At the HSE06+D3(BJ) level, a nanosheet of antimony phosphide (SbP) (space group P-1) (1 layer thick) shows a density of states within about 0.2 eV of the Fermi energy of 0.100 states/eV per atom.
At the HSE06+D3(BJ) level, As substituting for Se (site 6 of 6) in Hf4SSe6Te (space group P3m1) (1 in 24) shows a density of states within about 0.4 eV of the Fermi energy of 0.096 states/eV per atom.
According to hybrid DFT (HSE06), bismuth(III) selenide (Bi2Se3) (space group P2_1/m) has a smallest interatomic separation of 2.810 Å.
According to DFT (PBEsol), the lanthanum palladium germanide La2PdGe2 (space group C2/m) (remark: without LO-TO splitting) has a highest-frequency Γ mode without LO–TO splitting of 239 cm-1.
According to OFR2, Br substituting for Te (site 3 of 3) in Hf3ZrS5Te3 (space group P3m1) (1 in 12) has a density of states within about 0.4 eV of the Fermi energy of 0.287 states/eV per atom.
According to HSE06+D3(BJ), a substitutional Hf impurity at the Ga site (Hf_Ga) in 2H-gallium(II) sulfide (on 1 of 16 sublattice sites) has a calculated largest energy gap near the Fermi level of 1.576 eV, a calculated highest occupied to lowest unoccupied eigenvalue gap of 0.000 eV, a cell spin magnetic moment of 1 μ_B and a maximum atom-resolved spin moment of 0.381 μ_B. In experiments on undoped GaS (P63/mmc), the band gap is 2.5 eV.
According to DFT (r2SCAN), Rb2MgCl2I2(100) (space group I4/mmm) (12.7-Å-thick slab) has a surface energy of 0.21 J m-2.
According to vdW-DF2, CoAg2Al2 intermetallic (space group I4mm) has a density of states within about 0.2 eV of the Fermi energy of 0.468 states/eV per atom, a DOS spin polarization near EF of 1.44 % and a maximum atom-resolved spin moment of 0.494 μ_B.